Simulation summary

r2SCAN predicts that HfZrAl (P63/mmc) has an average Bader volume per Hf atom of 20.0 Å^3, an average Bader volume per Zr atom of 18.0 Å^3 and an average Bader volume per Al atom of 22.4 Å^3.
r2SCAN+U predicts that monoclinic Cs(UO2)2(C2O4)2(OH)·H2O (P2_1/m, #11) has an occupation n_5p per Cs atom of 6.0, a VBM-referenced center of mass of the occupied Cs 5p partial DOS of -5.35 eV, an occupation n_6d per U atom of 1.7, a VBM-referenced center of mass of the occupied U 6d partial DOS of -3.50 eV, an occupation n_5f per U atom of 2.6 and a VBM-referenced center of mass of the occupied U 5f partial DOS of -1.80 eV.